Simulation summary

formula, symmetry, case, expt., functional, ionization energy [eV]
CaSn2N2(0001) surface, P-3m1, -, -, r2SCAN+rVV10, 5.6
Sr2SF2, P-3m1, (01-11) surface, -, DFT (r2SCAN), 4.8
ThNF(0001) surface, R-3m, -, -, r2SCAN+rVV10, 4.2
Na3NbI2F6(01-12) surface, P-3, -, -, r2SCAN+rVV10, 6.6
cubic perovskite LiBaF3(110) surface, -, -, -, r2SCAN+rVV10, 8.4
CaAcTeI3(001) surface, P21/m, -, -, r2SCAN+rVV10, 6.3
LiAl(CO3)2, R-3, (10-14) surface, -, DFT (r2SCAN), 7.4
LaSF, P4/nmm, (001) surface, -, r2SCAN+rVV10, 6.6
BaCdO2(102) surface, Pnma, -, -, r2SCAN+rVV10, 3.9
Be(OH)2(110) surface, Cmc21, -, -, r2SCAN+rVV10, 6.3
KRaAs(110) surface, F-43m, -, -, r2SCAN+rVV10, 2.8
RhSbS, P213, (100) surface, -, r2SCAN+rVV10, 5.1
TlHg2TaO6(0001) surface, R-3, -, -, r2SCAN+rVV10, 6.1
Ge5O8F4, P2/m, (100) surface, -, r2SCAN+rVV10, 9.9
TlLuTe2(0001) surface, P-3m1, -, -, r2SCAN+rVV10, 3.9
CsSiN2H(010) surface, Pca21, -, -, r2SCAN+rVV10, 1.3
RbSiN2H(010) surface, Cmce, -, -, r2SCAN+rVV10, 1.8
RbPaO3(100) surface, Pm-3m, -, -, DFT (r2SCAN), 4.1
beta-SiC(110) surface, -, -, "SiC (cubic, F-43m): ionisation energy = 7 eV (photoemission threshold)", r2SCAN+rVV10, 5.7
PtSbS(100) surface, P213, -, -, r2SCAN+rVV10, 5.0
Li2Si2O5(010) surface, Ccc2, -, -, r2SCAN+rVV10, 6.6
Mg2PoTe(10-14) surface, R-3m, -, -, r2SCAN+rVV10, 4.8
Na2PtC2(10-10) surface, P-3m1, -, -, r2SCAN+rVV10, 3.0
GeSi10N12(100) surface, I-43m, -, -, DFT (r2SCAN), 6.1
PaON(101) surface, P4/nmm, -, -, DFT (r2SCAN), 5.4
CaN(31-1) surface, C2/m, -, -, r2SCAN+rVV10, 2.7
BaSiN2(010) surface, Cmce, -, -, r2SCAN+rVV10, 1.7
Ca2ZnN2(110) surface, I4/mmm, -, -, r2SCAN+rVV10, 3.7
Be2GaAsTe2(010) surface, Imm2, -, -, r2SCAN+rVV10, 5.2
TaVO2(PO4)2(001) surface, P4/n, -, -, DFT (r2SCAN), 8.8
Pb7Bi2Te10, R-3m, (0001) surface, -, DFT (r2SCAN), 5.8
Pb5Mg2O12(100) surface, C2/m, -, -, r2SCAN+rVV10, 7.4